Calculated properties

NbZrB4 [Pmma] (2 + 2 superlattice) was studied in r2SCAN, where its density of states within about 0.4 eV of the Fermi level equals 0.257 states/eV per atom.

Within r2SCAN+SOC, WGe5C6 [C222] (at 12 GPa) is found to have a density of states within about 0.4 eV of the Fermi level of 0.307 states/eV per atom.

CuRh2W [Fmmm] was studied in optB88-vdW, where its density of states within about 0.4 eV of the Fermi level equals 0.510 states/eV per atom.

Sn8In2CaSr [C2/m] was studied in HSE06, where its density of states within about 0.4 eV of the Fermi level equals 0.364 states/eV per atom and its energy of mixing from SrInSn4 and CaInSn4 in the Immm structure equals 2.753 meV/atom.